the aqueous cleavage of the Ge-O bond of Ge(GeH3)2(OH)-OGeH3 (a cluster model of germanium's native oxide) by HF, 3 further explicit waters, etchant at 1 mol/L, an alternative to the lowest path found, associative path | ωB97M-V/C-PCM//B3LYP-D4 (remark: this method missed its lab check) | effective activation Gibbs energy at 25 °C (maximum rise above the lowest preceding minimum, reactants included) 68.1 kJ mol⁻¹
the aqueous cleavage of the Si-Si bond of Si(OH)3-SiH2CH3 (a cluster model of carbon-doped silicon) by water, 3 further explicit waters, in pure water, associative path | LC-ωPBE-D3(BJ)/SMD//B3LYP-D4 (remark: this method missed its lab check) | effective activation Gibbs energy at 25 °C (maximum rise above the lowest preceding minimum, reactants included) 139.6 kJ mol⁻¹ | log10 of the pseudo-first-order Eyring rate constant per bond in s⁻¹ at 25 °C in pure water -11.7
[BF₃-OSiH₃]⁻ B-O bond cleaved by water in aqueous solution (cluster model of borosilicate glass), 3 further explicit waters, in pure water, direct path with no adduct | DLPNO-CCSD(T)/CBS//B3LYP-D4 plus ωB97M-V/SMD solvation (remark: this method missed its lab check) | effective activation Gibbs energy at 25 °C (maximum rise above the lowest preceding minimum, reactants included) 159.4 kJ mol⁻¹ | log10 of the pseudo-first-order Eyring rate constant per bond in s⁻¹ at 25 °C in pure water -15.1
acid hydrolysis of the Ge-H bond of GeH(SiH₃)₂-H (a cluster model of SiGe) with H₃O⁺ in aqueous solution, 3 further explicit waters, etchant at 1 mol/L, direct path with no adduct | ωB97M-V/C-PCM//B3LYP-D4 (remark: this method missed its lab check; ωB97M-V's barriers for Ge and SiGe are far above those from measured etch rates) | effective activation Gibbs energy at 25 °C (maximum rise above the lowest preceding minimum, reactants included) 148.9 kJ mol⁻¹ | base-10 logarithm of the per-bond Eyring rate in s⁻¹ at 25 °C and an etchant concentration of 1 mol L⁻¹ -13.3
cleavage of the Ge–O bond of GeF₃–OSi(OH)₃, a molecular model of germanium silicate, by HF together with H₃O⁺ in water, 3 further explicit waters, etchant at 1 mol/L, its parts already together, associative path | LC-ωPBE-D3(BJ)/SMD//B3LYP-D4 (remark: this method missed its lab check) | effective activation Gibbs energy at 25 °C (maximum rise above the lowest preceding minimum, reactants included) 36.9 kJ mol⁻¹ | log10 of the pseudo-first-order Eyring rate constant per bond in s⁻¹ at 25 °C and 1 mol/L preassociated etchant 6.3
water attack on the SiN_x model cluster Si(OH)₃-NHSiH₃ in the aqueous phase with rupture of the Si–N bond, 2 further explicit waters, in pure water, an alternative to the lowest path found, associative path | ωB97M-V/SMD//B3LYP-D4 (remark: this method missed its lab check; ωB97M-V's Si-N barriers are far below those from measured etch rates) | effective activation Gibbs energy at 25 °C (maximum rise above the lowest preceding minimum, reactants included) 102.5 kJ mol⁻¹
breaking of the silicon-silicon bond in SiH₂(SiH₃)-SiH₃ (a molecular model of silicon) by the OH⁻ ion in water, 2 further explicit waters, etchant at 1 mol/L, associative path | LC-ωPBE-D3(BJ)/SMD//B3LYP-D4 (remark: this method missed its lab check) | effective activation Gibbs energy at 25 °C (maximum rise above the lowest preceding minimum, reactants included) 54.4 kJ mol⁻¹ | base-10 logarithm of the per-bond Eyring rate in s⁻¹ at 25 °C and an etchant concentration of 1 mol L⁻¹ 3.3
the aqueous oxidation of the Ge-Ge bond of Ge(GeH3)2(OH)-GeH3 (a cluster model of germanium) by H2O2 with NH3, 3 further explicit waters, etchant at 1 mol/L, its parts already together, multistep oxidation | r2SCAN-D4/SMD//B3LYP-D4 (remark: this method missed its lab check; ωB97M-V's barriers for Ge and SiGe are far above those from measured etch rates) | effective activation Gibbs energy at 25 °C (maximum rise above the lowest preceding minimum, reactants included) 65.5 kJ mol⁻¹ | log10 of the pseudo-first-order Eyring rate constant per bond in s⁻¹ at 25 °C and 1 mol/L preassociated etchant 1.3